Calculated properties

When a (110)-oriented zinc blende SiGe surface (film thickness: 9.8 Å, termination: H) is calculated with GGA-PBE (remark: doubtful: it includes the strain energy of another functional's geometry), the surface energy referenced to the bulk and molecular H2 is 0.229 J m⁻².
When a (0001)-oriented 4H-Ge surface (P63/mmc, #194) (film thickness: 13.4 Å, termination: H) is calculated with MACE-MPA-0 (machine-learned potential), the surface energy referenced to the bulk and molecular H2 is 0.295 J m⁻².
When a (11-20)-oriented R8 Si surface (film thickness: 11.7 Å, termination: H) is calculated with GGA-PBEsol, the surface energy referenced to the bulk and molecular H2 is 0.171 J m⁻².
When a (110)-oriented β-SiC surface (film thickness: 7.7 Å, termination: H) is calculated with WC (remark: doubtful: it includes the strain energy of another functional's geometry), the surface energy referenced to the bulk and molecular H2 is -0.087 J m⁻².